Relaxed structures from a DFT study of these cases:
- an As dangling bond (backed by two Ga and one As) with Se in place of the As near the interface of Al2O3 on As-terminated GaAs(001)
- an As dangling bond (backed by two Ga and one As) near the interface of Al2O3 on As-terminated GaAs(001)

They can include metastable forms and reference structures, such as a clean host or a free molecule. Learned potentials proposed many of the starting structures, and made any amorphous part.

A periodic cell (Al56As55Ga48H3O78Se, charge -1, net moment 1 μB), relaxed in r2SCAN:
241
Lattice="11.3358 0 0 0 11.3358 0 -0.0883 -0.3394 31.3893" pbc="T T T"
As 9.677 3.499 0.035
As 3.732 3.496 0.258
As 1.158 6.515 0.271
As 7.532 7.286 0.305
As 0.862 0.376 0.382
Se 6.926 0.773 0.469
H 0.089 5.454 0.501
As 10.32 10.017 0.572
As 4.67 9.945 0.752
Ga 8.581 5.273 1.386
Ga 11.192 2.5 1.601
Ga 5.546 2.527 1.652
Ga 2.752 5.23 1.678
Ga 0.04 8.057 1.799
Ga 5.848 8.139 1.845
Ga 2.732 10.906 1.858
Ga 8.52 11.058 1.991
As 7.096 3.936 2.986
As 1.343 3.832 3.136
As 4.251 6.688 3.073
As 9.846 6.668 3.109
As 4.163 1.107 3.175
As 9.954 1.159 3.28
As 1.411 9.455 3.281
As 7.142 9.564 3.345
Ga 5.67 5.281 4.488
Ga 11.289 5.281 4.536
Ga 2.779 2.501 4.605
Ga 8.437 2.565 4.562
Ga 2.88 8.05 4.611
Ga 8.537 8.082 4.648
Ga -0.006 10.963 4.63
Ga 5.618 11.02 4.593
As 1.407 1.051 6.041
As 7.056 1.099 5.997
As 4.24 3.915 5.986
As 9.875 3.918 6.022
As 1.403 6.666 5.998
As 7.048 6.686 6.006
As 9.928 9.538 6.046
As 4.236 9.554 6.013
Ga 5.639 2.5 7.415
Ga 11.297 2.469 7.42
Ga 2.824 5.295 7.437
Ga 8.468 5.311 7.448
Ga 0.02 8.116 7.423
Ga 5.657 8.142 7.417
Ga 2.822 10.964 7.448
Ga 8.476 10.985 7.409
As 4.246 1.071 8.848
As 9.906 6.732 8.846
As 7.071 9.563 8.846
As 9.889 1.055 8.856
As 1.39 3.875 8.852
As 7.051 3.893 8.864
As 4.231 6.741 8.853
As 1.405 9.534 8.86
Ga 2.817 2.47 10.274
Ga 8.47 2.477 10.275
Ga 5.653 5.336 10.268
Ga 11.302 5.299 10.261
Ga 2.818 8.14 10.292
Ga 8.492 8.145 10.265
Ga 11.303 10.941 10.258
Ga 5.672 11.005 10.266
As 1.393 1.02 11.657
As 7.093 1.059 11.728
As 4.235 3.931 11.68
As 9.845 3.932 11.694
As 1.388 6.696 11.695
As 7.088 6.728 11.709
As 4.243 9.595 11.673
As 9.874 9.551 11.715
Ga 11.256 2.436 12.994
Ga 5.693 2.556 13.082
Ga 2.805 5.302 13.141
Ga 11.266 8.076 13.095
Ga 5.689 8.207 13.062
Ga 2.836 10.992 13.119
Ga 8.452 5.321 13.219
Ga 8.496 10.971 13.194
As 1.356 3.763 14.421
As 1.382 9.486 14.45
As 9.953 1.084 14.533
As 4.263 1.179 14.465
As 4.292 6.805 14.487
As 7.038 9.536 14.605
As 7.037 3.885 14.668
As 9.905 6.722 14.654
Ga 11.227 5.03 15.896
Ga 2.834 8.173 15.909
Ga 0.114 10.971 15.896
Ga 5.662 11.131 15.896
Ga 2.8 2.488 15.969
Ga 5.489 5.304 16.014
Ga 8.533 2.429 16.072
Ga 8.538 8.22 16.115
As 1.922 6.059 17.003
As 9.585 10.136 17.146
As 3.704 10.199 17.154
As 1.855 0.614 17.388
As 3.701 4.333 17.426
As 7.038 1.024 17.539
As 10.118 3.594 17.499
As 7.046 6.689 17.507
H 5.94 2.111 17.705
H 1.444 6.288 18.422
Al 8.697 5.213 18.6
Al 10.034 9.85 19.422
Al 4.239 10.271 19.507
O 9.734 6.119 19.702
Al 6.392 7.401 19.727
O 10.895 8.338 19.97
O 5.064 8.741 20.022
O 5.309 0.298 20.103
O 8.404 10.145 20.128
O 8.181 4.347 20.166
O 2.231 7.501 20.239
O 2.572 10.322 20.186
Al 7.265 0.137 20.304
O 2.726 1.994 20.286
Al 1.475 0.579 20.433
O 5.475 3.257 20.438
Al 1.186 9.083 20.403
O 0.061 10.664 20.414
O 5.123 6.266 20.455
O 8.249 1.614 20.572
Al 4.442 1.802 20.596
O 0.256 1.973 20.619
O 0.351 4.639 20.636
Al 3.938 7.562 20.714
Al 7.24 3.079 20.836
O 2.84 4.691 20.817
Al 1.545 5.92 20.797
O 7.742 7.755 20.798
Al 9.883 4.769 20.941
Al 9.59 7.43 20.93
Al 1.531 3.276 20.961
Al 4.591 4.71 21.151
Al 9.981 1.67 21.299
Al 7.867 9.245 21.876
O 9.689 3.279 22.08
O 7.205 10.934 22.133
O 9.732 6.068 22.186
O 9.602 8.914 22.158
O 1.06 9.064 22.178
O 1.768 0.631 22.303
O 4.409 1.699 22.366
O 3.76 7.728 22.448
Al 10.93 10.133 22.407
O 10.139 0.412 22.504
O 1.321 6.377 22.516
O 7.007 2.907 22.614
O 1.478 3.454 22.903
O 4.851 4.559 22.863
O 4.151 10.255 22.942
Al 3.401 0.395 23.038
Al 2.067 7.921 23.033
O 6.677 8.534 23.173
Al 4.935 8.818 23.279
Al 8.571 3.073 23.439
Al 5.459 2.582 23.484
Al 1.347 1.811 23.601
Al 1.304 5.073 23.721
Al 7.519 0.232 23.77
Al 9.531 5.954 23.917
O 8.642 1.558 24.247
O 11.209 10.347 24.203
O 6.029 0.94 24.416
O 8.486 4.527 24.375
O 2.753 1.142 24.511
O 8.745 7.414 24.466
Al 10.052 0.423 24.571
O -0.034 1.816 24.635
Al 4.601 5.069 24.597
O 2.758 5.622 24.593
O 8.657 10.425 24.58
O 11.095 5.393 24.66
O 2.058 8.502 24.68
Al 6.734 7.683 24.837
O 4.922 8.255 24.947
O 4.936 3.326 24.957
O 6.284 5.949 25.027
Al 9.111 8.899 25.368
Al 0.779 9.534 25.419
Al 3.484 9.027 25.827
Al 7.496 4.911 25.851
O 4.27 10.609 25.973
Al 5.638 0.373 26.071
Al 2.874 0.569 26.208
O 7.559 8.545 26.275
O 10.725 8.759 26.303
Al -0.022 2 26.433
Al 2.736 6.043 26.39
O 1.925 10.368 26.393
O 10.299 0.518 26.505
O 4.156 5.053 26.485
Al 10.817 5.153 26.511
O 8.98 5.653 26.608
Al 4.726 3.396 26.74
O 1.719 1.905 26.809
O 4.463 1.531 26.866
O 6.985 0.079 27.048
O 10.594 3.493 26.955
O 6.556 3.841 26.959
O 1.143 5.623 26.964
O 3.158 7.693 26.962
Al 7.688 8.451 28.011
Al 11.1 8.696 28.134
Al 10.32 0.321 28.282
O 3.717 3.179 28.42
Al 8.825 5.7 28.392
O 7.407 6.771 28.479
Al 1.756 2.405 28.554
O 10.55 5.55 28.632
O 9.389 8.632 28.632
O 11.203 1.793 28.674
Al 6.811 3.603 28.743
O 1.035 7.635 28.687
O 0.194 10.356 28.653
Al 6.927 0.179 28.788
Al 4.433 1.424 28.8
Al 2.965 7.73 28.759
O 8.479 4.062 28.879
Al 1.048 5.763 28.915
O 6.206 1.984 29.014
O 5.119 -0.205 29.072
O 8.819 0.03 29.143
O 2.644 0.913 29.063
Al 10.538 3.554 29.056
O 1.052 3.919 29.137
O 2.913 5.915 29.065
O 4.841 7.816 29.252
O 2.93 9.46 29.314
O 7.094 9.552 29.268
O 5.651 4.891 29.366
Al 3.904 4.51 29.641
Al 1.743 10.763 29.551
Al 6.093 6.599 29.73
Al 4.728 9.562 29.778
Al 8.776 9.759 30.002

A periodic cell (Al56As55Ga48H3O78Se), relaxed in r2SCAN:
241
Lattice="11.3358 0 0 0 11.3358 0 -0.0883 -0.3394 31.3893" pbc="T T T"
As 9.635 3.474 0.044
As 3.68 3.511 0.27
As 1.138 6.525 0.268
As 7.555 7.314 0.298
As 0.876 0.403 0.379
H 0.072 5.471 0.518
Se 6.647 0.541 0.599
As 10.32 10.03 0.568
As 4.879 10.153 0.727
Ga 8.597 5.29 1.392
Ga 11.177 2.526 1.615
Ga 5.439 2.629 1.74
Ga 2.732 5.264 1.687
Ga 0.052 8.077 1.804
Ga 5.92 8.18 1.872
Ga 2.77 11.035 1.883
Ga 8.55 10.977 2.07
As 7.101 3.963 2.988
As 4.252 6.746 3.042
As 1.331 3.856 3.146
As 9.857 6.687 3.116
As 1.461 9.488 3.244
As 4.161 1.163 3.264
As 9.939 1.178 3.282
As 7.149 9.559 3.434
Ga 5.665 5.323 4.482
Ga 8.43 2.584 4.582
Ga 11.287 5.302 4.556
Ga 2.886 8.079 4.617
Ga 0.01 10.978 4.618
Ga 2.737 2.549 4.661
Ga 8.563 8.06 4.699
Ga 5.62 11.045 4.659
As 7.065 1.127 6.024
As 9.872 3.937 6.031
As 4.24 3.956 5.989
As 1.41 6.69 5.997
As 7.042 6.691 6.026
As 4.23 9.569 6.035
As 9.95 9.555 6.048
As 1.39 1.062 6.059
Ga 5.635 2.531 7.429
Ga 11.286 2.486 7.442
Ga 0.03 8.132 7.438
Ga 5.658 8.157 7.44
Ga 8.492 10.999 7.424
Ga 2.824 5.324 7.453
Ga 8.465 5.318 7.471
Ga 2.816 10.983 7.471
As 9.908 6.748 8.847
As 7.078 9.579 8.849
As 4.244 1.093 8.851
As 9.889 1.07 8.872
As 1.39 3.893 8.853
As 7.048 3.907 8.88
As 4.231 6.759 8.867
As 1.406 9.548 8.874
Ga 2.815 2.489 10.284
Ga 8.466 2.487 10.293
Ga 11.301 5.313 10.269
Ga 5.652 5.352 10.285
Ga 2.818 8.156 10.31
Ga 8.494 8.157 10.275
Ga 5.674 11.022 10.27
Ga 11.303 10.954 10.275
As 1.395 1.035 11.662
As 7.09 1.069 11.735
As 4.234 3.943 11.686
As 9.846 3.945 11.697
As 1.388 6.707 11.699
As 7.09 6.742 11.714
As 4.247 9.612 11.675
As 9.874 9.561 11.72
Ga 11.255 2.447 12.999
Ga 5.691 2.567 13.09
Ga 2.804 5.312 13.149
Ga 11.265 8.085 13.1
Ga 5.689 8.22 13.066
Ga 2.838 11.006 13.126
Ga 8.452 5.332 13.227
Ga 8.494 10.979 13.201
As 1.358 3.771 14.421
As 1.383 9.495 14.447
As 9.953 1.091 14.531
As 4.262 1.19 14.469
As 4.293 6.815 14.485
As 7.038 9.544 14.607
As 7.037 3.892 14.67
As 9.906 6.73 14.656
Ga 11.228 5.037 15.896
Ga 2.833 8.18 15.907
Ga 0.115 10.976 15.894
Ga 5.661 11.138 15.897
Ga 2.799 2.496 15.975
Ga 5.489 5.313 16.013
Ga 8.534 2.433 16.072
Ga 8.538 8.226 16.118
As 1.92 6.068 16.998
As 9.585 10.144 17.142
As 3.704 10.201 17.149
As 1.854 0.616 17.386
As 3.7 4.344 17.425
As 7.038 1.028 17.537
As 10.126 3.592 17.493
As 7.049 6.689 17.501
H 5.94 2.115 17.705
H 1.44 6.304 18.416
Al 8.699 5.208 18.588
Al 10.035 9.842 19.415
Al 4.239 10.26 19.5
O 9.736 6.111 19.692
Al 6.393 7.393 19.722
O 10.897 8.329 19.963
O 5.064 8.731 20.019
O 5.308 0.287 20.095
O 8.405 10.133 20.122
O 8.184 4.335 20.152
O 2.233 7.492 20.236
O 2.572 10.311 20.178
Al 7.265 0.126 20.291
O 2.723 1.984 20.273
Al 1.475 0.568 20.421
O 5.474 3.245 20.426
Al 1.188 9.073 20.398
O 0.059 10.654 20.415
O 5.126 6.255 20.452
O 8.252 1.601 20.566
Al 4.44 1.791 20.582
O 0.255 1.961 20.612
O 0.352 4.629 20.625
Al 3.94 7.551 20.71
Al 7.241 3.068 20.818
O 2.839 4.681 20.81
Al 1.544 5.91 20.787
O 7.743 7.744 20.793
Al 1.53 3.265 20.945
Al 9.884 4.757 20.926
Al 9.591 7.42 20.92
Al 4.59 4.697 21.137
Al 9.981 1.658 21.291
Al 7.868 9.236 21.865
O 9.691 3.269 22.072
O 7.201 10.92 22.122
O 9.735 6.056 22.175
O 9.603 8.902 22.154
O 1.063 9.055 22.175
O 1.768 0.616 22.293
O 4.4 1.694 22.354
O 3.763 7.715 22.445
Al 10.931 10.121 22.396
O 10.143 0.402 22.505
O 1.322 6.367 22.508
O 7.005 2.904 22.598
O 1.476 3.44 22.893
O 4.847 4.534 22.855
Al 3.401 0.388 23.03
Al 2.069 7.911 23.025
O 4.142 10.241 22.957
O 6.679 8.521 23.169
Al 4.937 8.806 23.273
Al 8.566 3.062 23.423
Al 5.447 2.6 23.456
Al 1.341 1.796 23.583
Al 1.308 5.058 23.702
Al 7.508 0.224 23.755
Al 9.533 5.937 23.9
O 8.634 1.548 24.238
O 11.199 10.326 24.202
O 6.014 0.936 24.386
O 8.489 4.512 24.37
Al 10.042 0.408 24.548
O 2.742 1.131 24.506
O 8.75 7.394 24.462
O -0.038 1.796 24.625
Al 4.6 5.061 24.589
O 11.097 5.371 24.648
O 2.757 5.608 24.588
O 8.649 10.415 24.568
O 2.057 8.481 24.681
Al 6.738 7.666 24.824
O 4.924 8.237 24.944
O 4.946 3.323 24.952
O 6.284 5.934 25.024
Al 9.115 8.89 25.347
Al 0.777 9.517 25.415
Al 7.498 4.893 25.841
Al 3.486 9.007 25.816
Al 5.624 0.367 26.029
O 4.259 10.596 25.967
Al 2.861 0.55 26.195
O 7.565 8.526 26.266
O 10.722 8.747 26.305
Al -0.027 1.981 26.409
Al 2.73 6.036 26.378
O 1.916 10.349 26.402
O 10.291 0.51 26.515
O 4.149 5.045 26.488
Al 10.821 5.124 26.481
O 8.99 5.625 26.608
Al 4.726 3.389 26.729
O 4.459 1.522 26.849
O 1.705 1.874 26.823
O 6.991 0.076 26.983
O 10.61 3.472 26.966
O 6.554 3.832 26.965
O 1.135 5.615 26.964
O 3.164 7.684 26.972
Al 7.699 8.416 27.994
Al 11.1 8.687 28.128
Al 10.31 0.31 28.291
O 3.746 3.161 28.424
Al 8.831 5.666 28.387
O 7.416 6.743 28.484
Al 1.722 2.367 28.567
O 9.387 8.621 28.636
Al 6.929 0.163 28.708
O 11.191 1.774 28.719
Al 6.813 3.576 28.74
O 10.547 5.523 28.669
O 1.035 7.624 28.69
O 0.19 10.344 28.671
Al 4.436 1.409 28.763
Al 2.958 7.711 28.765
O 8.483 4.029 28.878
Al 1.043 5.742 28.904
O 5.125 -0.226 29.004
O 6.225 1.946 29.018
O 8.79 0.014 29.149
O 2.652 0.896 29.072
Al 10.535 3.541 29.062
O 1.057 3.898 29.147
O 2.907 5.899 29.077
O 7.071 9.526 29.236
O 4.838 7.783 29.288
O 5.662 4.865 29.394
O 2.949 9.43 29.378
Al 3.905 4.494 29.633
Al 1.752 10.744 29.552
Al 6.106 6.573 29.736
Al 4.779 9.544 29.724
Al 8.756 9.73 29.995

A periodic cell (Al56As55Ga48H3O78Se, charge -2), relaxed in r2SCAN:
241
Lattice="11.3358 0 0 0 11.3358 0 -0.0883 -0.3394 31.3893" pbc="T T T"
As 9.814 3.602 0.04
As 3.741 3.471 0.232
Se 7.284 1.124 0.345
As 1.201 6.517 0.259
As 7.516 7.244 0.307
As 0.86 0.345 0.385
H 0.111 5.432 0.411
As 10.327 9.982 0.576
As 4.766 10.057 0.794
Ga 8.569 5.257 1.392
Ga 5.574 2.431 1.586
Ga 11.228 2.468 1.593
Ga 2.756 5.2 1.665
Ga 0.044 8.02 1.791
Ga 5.754 8.121 1.764
Ga 2.732 10.776 1.796
Ga 8.492 11.07 1.923
As 7.076 3.899 2.967
As 4.143 1.053 3.121
As 1.356 3.813 3.138
As 9.844 6.645 3.106
As 4.245 6.65 3.071
As 9.952 1.13 3.256
As 1.39 9.424 3.287
As 7.114 9.541 3.266
Ga 8.437 2.543 4.53
Ga 5.678 5.263 4.474
Ga 11.292 5.261 4.525
Ga 5.616 10.998 4.537
Ga 2.821 2.483 4.571
Ga 2.875 8.024 4.595
Ga 8.533 8.107 4.599
Ga -0.006 10.955 4.618
As 1.422 1.046 6.019
As 7.05 1.075 5.971
As 4.251 3.901 5.983
As 9.872 3.897 6.008
As 1.4 6.649 5.997
As 7.059 6.69 5.979
As 4.239 9.54 5.99
As 9.924 9.533 6.036
Ga 5.645 2.478 7.396
Ga 11.303 2.453 7.399
Ga 2.827 5.277 7.425
Ga 8.469 5.306 7.422
Ga 0.015 8.106 7.407
Ga 5.659 8.131 7.393
Ga 2.825 10.95 7.424
Ga 8.469 10.974 7.39
As 9.888 1.044 8.843
As 4.246 1.056 8.84
As 1.389 3.861 8.846
As 7.052 3.884 8.848
As 4.234 6.731 8.842
As 9.904 6.722 8.838
As 1.404 9.526 8.848
As 7.067 9.552 8.838
Ga 11.302 5.29 10.248
Ga 11.302 10.933 10.244
Ga 2.817 2.457 10.262
Ga 8.472 2.471 10.258
Ga 5.654 5.326 10.254
Ga 2.819 8.132 10.275
Ga 8.489 8.135 10.255
Ga 5.67 10.993 10.256
As 1.391 1.011 11.654
As 7.094 1.053 11.718
As 4.233 3.923 11.675
As 9.844 3.925 11.688
As 1.388 6.691 11.687
As 7.085 6.72 11.706
As 9.873 9.543 11.711
As 4.24 9.585 11.669
Ga 11.254 2.43 12.987
Ga 5.694 2.55 13.073
Ga 2.802 5.296 13.134
Ga 11.268 8.07 13.088
Ga 5.686 8.2 13.056
Ga 2.834 10.984 13.113
Ga 8.453 5.314 13.212
Ga 8.494 10.968 13.185
As 1.349 3.759 14.42
As 9.95 1.082 14.531
As 4.263 1.173 14.459
As 4.288 6.801 14.487
As 1.379 9.483 14.455
As 7.035 9.533 14.602
As 7.036 3.879 14.665
As 9.907 6.716 14.652
Ga 11.223 5.025 15.904
Ga 2.832 8.17 15.914
Ga 0.11 10.973 15.898
Ga 5.661 11.129 15.897
Ga 2.802 2.485 15.957
Ga 5.49 5.301 16.009
Ga 8.528 2.425 16.071
Ga 8.539 8.216 16.107
As 1.927 6.047 17.007
As 9.579 10.134 17.146
As 3.697 10.208 17.162
As 1.852 0.623 17.387
As 3.707 4.319 17.421
As 7.035 1.022 17.544
As 10.101 3.595 17.511
As 7.048 6.693 17.498
H 5.94 2.111 17.712
H 1.452 6.265 18.429
Al 8.677 5.213 18.619
Al 10.021 9.863 19.424
Al 4.233 10.316 19.514
O 9.723 6.12 19.71
Al 6.377 7.435 19.702
O 10.877 8.349 19.97
O 5.066 8.789 20.015
O 5.304 0.339 20.124
O 8.393 10.167 20.132
O 8.16 4.36 20.199
O 2.208 7.517 20.225
O 2.568 10.341 20.203
Al 7.255 0.158 20.317
O 2.722 2.002 20.327
Al 1.464 0.593 20.45
O 5.083 6.31 20.365
Al 1.17 9.096 20.403
O 0.056 10.675 20.407
O 5.457 3.298 20.498
O 8.223 1.638 20.599
Al 4.438 1.839 20.646
O 0.244 1.986 20.634
O 0.335 4.649 20.658
Al 3.921 7.608 20.683
O 2.823 4.697 20.801
Al 1.537 5.93 20.8
O 7.729 7.769 20.782
Al 7.216 3.104 20.897
Al 9.578 7.437 20.931
Al 1.523 3.292 20.983
Al 9.869 4.777 20.959
Al 4.575 4.787 21.162
Al 9.967 1.681 21.313
Al 7.856 9.246 21.872
O 9.666 3.284 22.1
O 9.717 6.08 22.195
O 9.591 8.92 22.157
O 1.046 9.069 22.177
O 7.208 10.938 22.151
O 1.747 0.638 22.321
O 4.42 1.684 22.416
O 3.742 7.781 22.412
Al 10.918 10.138 22.421
O 10.12 0.41 22.504
O 1.321 6.386 22.518
O 6.979 2.886 22.678
O 4.83 4.901 22.838
O 1.482 3.463 22.919
Al 3.369 0.375 23.04
Al 2.064 7.929 23.031
O 4.183 10.273 22.961
O 6.683 8.54 23.175
Al 4.937 8.813 23.274
Al 8.569 3.065 23.476
Al 1.356 1.825 23.633
Al 5.537 2.343 23.606
Al 1.309 5.09 23.739
Al 7.574 0.177 23.794
Al 9.53 5.954 23.928
O 11.236 10.369 24.203
O 8.649 1.542 24.271
O 8.492 4.526 24.392
O 6.08 0.838 24.491
O 2.763 1.125 24.523
O 8.749 7.415 24.473
Al 10.079 0.425 24.614
Al 4.619 5.103 24.57
O 2.741 5.642 24.617
O 8.7 10.403 24.608
O -0.029 1.828 24.658
O 11.092 5.403 24.664
O 2.068 8.519 24.672
Al 6.739 7.683 24.846
O 4.953 3.332 24.886
O 4.922 8.243 24.937
O 6.307 5.963 25.068
Al 9.121 8.875 25.402
Al 0.789 9.54 25.422
Al 3.49 9.005 25.835
Al 7.509 4.922 25.873
O 4.282 10.576 26.02
Al 5.667 0.299 26.166
Al 2.89 0.56 26.228
O 7.556 8.549 26.284
O 10.743 8.752 26.3
Al 2.749 6.018 26.415
O 1.929 10.372 26.396
O 10.316 0.509 26.511
Al -0.009 2.002 26.474
O 4.174 5.027 26.457
Al 10.818 5.162 26.523
O 8.989 5.669 26.622
Al 4.747 3.376 26.703
O 1.744 1.916 26.799
O 4.493 1.518 26.853
O 6.569 3.813 26.939
O 10.587 3.5 26.954
O 1.145 5.614 26.965
O 3.166 7.677 26.961
O 7.017 0.037 27.135
Al 7.682 8.461 28.027
Al 11.113 8.685 28.138
Al 10.341 0.308 28.292
O 3.719 3.166 28.398
Al 8.83 5.717 28.416
Al 1.803 2.417 28.546
O 7.4 6.774 28.472
O 11.222 1.795 28.634
O 10.56 5.551 28.632
O 9.401 8.606 28.621
O 0.21 10.345 28.645
Al 6.815 3.603 28.735
O 1.048 7.625 28.682
Al 4.447 1.417 28.825
Al 2.981 7.727 28.763
Al 6.941 0.159 28.891
O 8.481 4.07 28.878
Al 1.062 5.761 28.919
O 2.653 0.902 29.043
O 6.201 1.991 29.011
Al 10.558 3.562 29.039
O 2.93 5.899 29.021
O 5.122 -0.215 29.104
O 1.07 3.917 29.119
O 8.864 0.004 29.16
O 5.651 4.889 29.337
O 4.842 7.823 29.253
O 2.923 9.457 29.301
O 7.126 9.541 29.31
Al 3.912 4.497 29.626
Al 1.749 10.759 29.558
Al 6.087 6.597 29.728
Al 4.689 9.559 29.847
Al 8.807 9.735 30.014

A periodic cell (Al56As55Ga48H3O78Se, charge -1, net moment 1 μB), relaxed in r2SCAN:
241
Lattice="11.3358 0 0 0 11.3358 0 -0.0883 -0.3394 31.3893" pbc="T T T"
As 9.903 3.717 0.149
As 3.739 3.483 0.247
As 1.144 6.482 0.273
As 7.496 7.251 0.322
As 0.859 0.345 0.39
Se 7.396 1.283 0.364
H 0.058 5.397 0.484
As 10.317 9.999 0.585
As 4.821 10.141 0.784
Ga 8.474 5.312 1.516
Ga 5.576 2.48 1.605
Ga 11.257 2.416 1.689
Ga 2.76 5.21 1.677
Ga 0.032 8.037 1.804
Ga 5.749 8.171 1.771
Ga 2.763 10.811 1.803
Ga 8.502 11.108 1.941
As 7.048 3.913 3.031
As 4.157 1.085 3.136
As 4.238 6.685 3.068
As 9.841 6.674 3.138
As 1.361 3.828 3.159
As 9.947 1.128 3.313
As 1.406 9.44 3.276
As 7.119 9.577 3.272
Ga 5.656 5.307 4.507
Ga 2.825 2.494 4.599
Ga 8.435 2.56 4.58
Ga 11.285 5.273 4.553
Ga 2.872 8.041 4.608
Ga 8.523 8.139 4.625
Ga 0.015 10.951 4.644
Ga 5.616 11.021 4.557
As 1.426 1.057 6.035
As 7.045 1.088 5.994
As 4.243 3.924 5.999
As 9.872 3.915 6.033
As 1.399 6.664 6.005
As 7.052 6.718 5.994
As 4.238 9.557 5.998
As 9.928 9.547 6.053
Ga 5.64 2.498 7.415
Ga 11.304 2.463 7.42
Ga 2.819 5.294 7.446
Ga 8.461 5.327 7.44
Ga 0.013 8.115 7.425
Ga 5.651 8.152 7.414
Ga 2.828 10.962 7.442
Ga 8.471 10.989 7.412
As 4.244 1.072 8.849
As 9.9 6.735 8.849
As 7.066 9.567 8.848
As 9.888 1.057 8.855
As 1.386 3.875 8.857
As 7.048 3.901 8.858
As 4.229 6.747 8.851
As 1.403 9.537 8.855
Ga 2.814 2.469 10.276
Ga 8.468 2.484 10.269
Ga 5.648 5.34 10.266
Ga 11.295 5.3 10.261
Ga 2.814 8.144 10.29
Ga 8.485 8.147 10.268
Ga 11.3 10.941 10.256
Ga 5.669 11.008 10.268
As 1.388 1.02 11.658
As 7.09 1.065 11.724
As 4.229 3.934 11.68
As 9.84 3.935 11.694
As 1.383 6.7 11.692
As 7.081 6.73 11.711
As 4.237 9.598 11.672
As 9.87 9.553 11.716
Ga 11.249 2.437 12.992
Ga 5.689 2.56 13.08
Ga 2.796 5.305 13.141
Ga 11.262 8.078 13.094
Ga 5.68 8.21 13.061
Ga 2.83 10.993 13.12
Ga 8.447 5.323 13.22
Ga 8.49 10.976 13.191
As 1.346 3.765 14.42
As 9.945 1.089 14.532
As 4.258 1.182 14.461
As 4.282 6.809 14.488
As 1.375 9.49 14.455
As 7.03 9.541 14.602
As 7.031 3.887 14.667
As 9.903 6.723 14.653
Ga 11.219 5.03 15.903
Ga 2.825 8.176 15.916
Ga 0.105 10.977 15.897
Ga 5.655 11.136 15.896
Ga 2.796 2.493 15.961
Ga 5.483 5.308 16.009
Ga 8.524 2.431 16.072
Ga 8.533 8.222 16.106
As 1.919 6.052 17.006
As 9.57 10.143 17.14
As 3.692 10.211 17.156
As 1.845 0.626 17.386
As 3.701 4.327 17.421
As 7.028 1.028 17.543
As 10.101 3.596 17.507
As 7.043 6.696 17.491
H 5.933 2.118 17.712
H 1.438 6.27 18.427
Al 8.672 5.213 18.605
Al 10.019 9.862 19.414
Al 4.232 10.312 19.504
O 9.719 6.12 19.695
Al 6.376 7.433 19.695
O 10.877 8.348 19.959
O 5.064 8.786 20.009
O 5.3 0.334 20.118
O 8.394 10.165 20.128
O 8.158 4.357 20.186
O 2.21 7.519 20.217
O 2.566 10.339 20.193
Al 7.252 0.155 20.303
O 2.719 2.001 20.312
Al 1.462 0.591 20.429
O 5.085 6.306 20.364
Al 1.172 9.094 20.392
O 0.051 10.673 20.407
O 5.454 3.294 20.487
O 8.221 1.634 20.594
Al 4.435 1.835 20.632
O 0.241 1.983 20.623
O 0.333 4.648 20.642
Al 3.922 7.603 20.676
O 2.82 4.697 20.787
Al 1.533 5.93 20.779
O 7.727 7.767 20.777
Al 7.213 3.102 20.88
Al 9.867 4.774 20.94
Al 9.576 7.436 20.916
Al 1.521 3.291 20.959
Al 4.572 4.782 21.151
Al 9.965 1.678 21.302
Al 7.856 9.245 21.863
O 9.666 3.283 22.09
O 7.202 10.933 22.142
O 9.717 6.077 22.178
O 9.591 8.916 22.152
O 1.048 9.069 22.168
O 1.746 0.632 22.305
O 4.413 1.681 22.404
O 3.745 7.773 22.407
Al 10.92 10.136 22.401
O 10.12 0.412 22.503
O 1.32 6.384 22.502
O 6.975 2.89 22.665
O 4.82 4.878 22.832
O 1.48 3.459 22.899
Al 3.366 0.371 23.027
Al 2.064 7.927 23.015
O 4.173 10.264 22.978
O 6.685 8.536 23.177
Al 4.937 8.806 23.269
Al 8.564 3.062 23.459
Al 1.352 1.821 23.606
Al 5.528 2.354 23.586
Al 1.309 5.082 23.709
Al 7.564 0.176 23.782
Al 9.527 5.95 23.903
O 11.231 10.361 24.19
O 8.641 1.54 24.261
O 8.496 4.522 24.386
O 6.068 0.843 24.473
O 2.752 1.123 24.512
O 8.749 7.401 24.475
Al 10.073 0.421 24.577
O -0.031 1.829 24.636
Al 4.612 5.096 24.562
O 11.091 5.392 24.645
O 2.731 5.627 24.61
O 8.692 10.4 24.599
O 2.064 8.505 24.665
Al 6.736 7.676 24.841
O 4.953 3.329 24.885
O 4.92 8.233 24.935
O 6.301 5.955 25.065
Al 9.119 8.873 25.389
Al 0.786 9.531 25.405
Al 3.485 8.992 25.823
Al 7.509 4.915 25.858
O 4.269 10.569 26.013
Al 5.654 0.295 26.138
Al 2.879 0.546 26.21
O 7.562 8.533 26.288
O 10.742 8.746 26.293
Al -0.007 1.992 26.437
Al 2.73 6.01 26.397
O 1.918 10.36 26.394
O 10.318 0.508 26.494
O 4.156 5.018 26.46
Al 10.816 5.148 26.477
O 8.995 5.643 26.632
Al 4.741 3.371 26.695
O 4.484 1.511 26.846
O 1.732 1.897 26.805
O 10.597 3.49 26.949
O 6.569 3.813 26.936
O 1.126 5.609 26.971
O 3.155 7.665 26.959
O 7.01 0.025 27.099
Al 7.694 8.441 28.029
Al 11.12 8.68 28.123
Al 10.339 0.302 28.267
O 3.713 3.153 28.404
Al 8.828 5.683 28.421
Al 1.796 2.403 28.548
O 7.411 6.756 28.492
O 9.412 8.6 28.622
O 0.205 10.341 28.646
O 11.197 1.789 28.654
Al 6.813 3.583 28.721
O 10.546 5.514 28.683
O 1.039 7.611 28.69
Al 6.94 0.142 28.846
Al 4.445 1.399 28.803
Al 2.972 7.712 28.757
O 8.495 4.019 28.89
Al 1.046 5.746 28.926
O 6.202 1.971 28.996
Al 10.545 3.545 28.971
O 5.126 -0.232 29.089
O 8.859 0.01 29.14
O 2.651 0.892 29.053
O 1.053 3.897 29.13
O 2.915 5.891 29.052
O 5.656 4.872 29.339
O 4.837 7.81 29.263
O 2.911 9.439 29.319
O 7.144 9.539 29.306
Al 3.912 4.486 29.625
Al 1.743 10.752 29.556
Al 6.083 6.582 29.732
Al 4.68 9.551 29.844
Al 8.83 9.742 29.991
